First-principles data

C<sub>3</sub>H<sub>4</sub>I<sub>2</sub>O<sub>2</sub> (space group #14), 0.5 GPa by HSE06+D3 → calculated minimum direct band gap 3.876 eV
Ti<sub>2</sub>TaSe<sub>4</sub>Te<sub>2</sub> (space group #156), -2% equibiaxial strain in (0001) by r2SCAN+D3(BJ) → strain energy 10.37 meV/atom, mean in-plane stress (negative in compression) -3.164 GPa